DFT results

| Crystal | Space group | Case | Theory | Calculated direct band gap [eV] |
|---|---|---|---|---|
| HgMgSe2 | R3m | same cell size and shape as HgMgS2 | HSE06@PBE | 1.420 |
| N2PbZr | R-3m | - | evGW0@r2SCAN | 1.516 |